Simulation summary

According to r²SCAN+rVV10, LiTiCl4 (Fmmm, No. 69) has a net magnetization of 0.00 μB per atom. At the PBE level, Cu2MnAl Heusler alloy shows a net magnetization of 0.88 μB per atom. When Cu2MnAl (Fm-3m) is measured, the saturation moment per atom is 1 μB (Heusler). At the r²SCAN level, Ca3Mg5Si4 (Pm, No. 6) shows a net magnetization of 0.00 μB per atom. According to HSE06, AgLuTe2 (R-3m, No. 166) has a net magnetization of 0.00 μB per atom.